Calculated properties

Compound  Case  Theory  Calculated bandgap [eV]
cubic perovskite TlCaF3  cell parameters taken from CsCaF3  PBE0@PBE  6.65